## C₂H₃N₃ in an aqueous medium, singlet, protonated at ring N; ligand, in any protonation state: 1,2,3-triazole
B3LYP-D4/C-PCM with 12 explicit outer waters results
mean H-bond count with outer waters (solute as donor): 1
mean number of hydrogen bonds donated to the solute by outer-shell water molecules: 2.3

## aqueous C3H6NO3⁻, singlet, protonated at alcohol O; ligand, in any protonation state: L-serinate
B3LYP-D4/C-PCM with 12 explicit outer waters results
mean H-bond count with outer waters (solute as donor): 1.7
mean number of hydrogen bonds donated to the solute by outer-shell water molecules: 6.7

## aqueous C2H2N3⁻, singlet; ligand, in any protonation state: 1,2,3-triazole
B3LYP-D4/C-PCM with 12 explicit outer waters results
mean H-bond count with outer waters (solute as donor): 0.0
mean number of hydrogen bonds donated to the solute by outer-shell water molecules: 4.7

## aqueous C8H5O4⁻, singlet, protonated at carboxyl O; ligand, in any protonation state: phthalate
B3LYP-D4/C-PCM with 12 explicit outer waters results
mean H-bond count with outer waters (solute as donor): 1
mean number of hydrogen bonds donated to the solute by outer-shell water molecules: 5.3

## aqueous C4H3O4⁻, singlet, protonated at carboxyl O; ligand, in any protonation state: maleate
B3LYP-D4/C-PCM with 12 explicit outer waters results
mean H-bond count with outer waters (solute as donor): 1
mean number of hydrogen bonds donated to the solute by outer-shell water molecules: 6.3

## C₃H₃N₂(1−) (solvent: water), singlet; ligand, in any protonation state: pyrazole
B3LYP-D4/C-PCM with 12 explicit outer waters results
mean H-bond count with outer waters (solute as donor): 0.0
mean number of hydrogen bonds donated to the solute by outer-shell water molecules: 4

## aqueous C6H11N3O2²⁺, singlet, protonated at amine N, carboxyl O and ring N ×2; ligand, in any protonation state: L-histidinate
B3LYP-D4/C-PCM with 12 explicit outer waters results
mean H-bond count with outer waters (solute as donor): 6
mean number of hydrogen bonds donated to the solute by outer-shell water molecules: 1.7

## C₃H₈NO₂⁺ dissolved in water, singlet, protonated at amine N and carboxyl O; ligand, in any protonation state: β-alaninate
B3LYP-D4/C-PCM with 12 explicit outer waters results
mean H-bond count with outer waters (solute as donor): 3
mean number of hydrogen bonds donated to the solute by outer-shell water molecules: 2.3

## aqueous C6H4O2²⁻, singlet; ligand, in any protonation state: catecholate
B3LYP-D4/C-PCM with 12 explicit outer waters results
mean H-bond count with outer waters (solute as donor): 0.0
mean number of hydrogen bonds donated to the solute by outer-shell water molecules: 6

## C₆H₄N₃(1−) (solvent: water), singlet; ligand, in any protonation state: benzotriazole
B3LYP-D4/C-PCM with 12 explicit outer waters results
mean H-bond count with outer waters (solute as donor): 0.0
mean number of hydrogen bonds donated to the solute by outer-shell water molecules: 4.7

## aqueous NH2OH, singlet, protonated at O on N; ligand, in any protonation state: hydroxylamine
B3LYP-D4/C-PCM with 12 explicit outer waters results
mean H-bond count with outer waters (solute as donor): 1.7
mean number of hydrogen bonds donated to the solute by outer-shell water molecules: 2

## NH₃ in an aqueous medium, singlet
B3LYP-D4/C-PCM with 12 explicit outer waters results
mean H-bond count with outer waters (solute as donor): 0.3
mean number of hydrogen bonds donated to the solute by outer-shell water molecules: 1

## aqueous C3H7NO2, singlet, protonated at amine N; ligand, in any protonation state: L-alaninate
B3LYP-D4/C-PCM with 12 explicit outer waters results
mean H-bond count with outer waters (solute as donor): 2.3
mean number of hydrogen bonds donated to the solute by outer-shell water molecules: 4.7

## aqueous C5H5N, singlet; ligand, in any protonation state: pyridine
B3LYP-D4/C-PCM with 12 explicit outer waters results
mean H-bond count with outer waters (solute as donor): 0.0
mean number of hydrogen bonds donated to the solute by outer-shell water molecules: 1.3

## C₆H₄NO₂(1−) (solvent: water), singlet; ligand, in any protonation state: picolinate
B3LYP-D4/C-PCM with 12 explicit outer waters results
mean H-bond count with outer waters (solute as donor): 0.0
mean number of hydrogen bonds donated to the solute by outer-shell water molecules: 5.3

## C₂H₆NO₂⁺ dissolved in water, singlet, protonated at O on N, amide N and carbonyl O; ligand, in any protonation state: acetohydroxamate
B3LYP-D4/C-PCM with 12 explicit outer waters results
mean H-bond count with outer waters (solute as donor): 3
mean number of hydrogen bonds donated to the solute by outer-shell water molecules: 1.3

## aqueous C7H4NO4⁻, singlet, protonated at ring N; ligand, in any protonation state: dipicolinate
B3LYP-D4/C-PCM with 12 explicit outer waters results
mean H-bond count with outer waters (solute as donor): 0.0
mean number of hydrogen bonds donated to the solute by outer-shell water molecules: 6.3

## C₆H₆O in an aqueous medium, singlet; ligand, in any protonation state: phenolate
B3LYP-D4/C-PCM with 12 explicit outer waters results
mean H-bond count with outer waters (solute as donor): 1
mean number of hydrogen bonds donated to the solute by outer-shell water molecules: 2

## C₅H₉NO₄ in an aqueous medium, singlet, protonated at amine N and carboxyl O; ligand, in any protonation state: L-glutamate
B3LYP-D4/C-PCM with 12 explicit outer waters results
mean H-bond count with outer waters (solute as donor): 2.7
mean number of hydrogen bonds donated to the solute by outer-shell water molecules: 6

## aqueous S²⁻, singlet; ligand, in any protonation state: sulfide
B3LYP-D4/C-PCM with 12 explicit outer waters results
mean H-bond count with outer waters (solute as donor): 0.0
mean number of hydrogen bonds donated to the solute by outer-shell water molecules: 6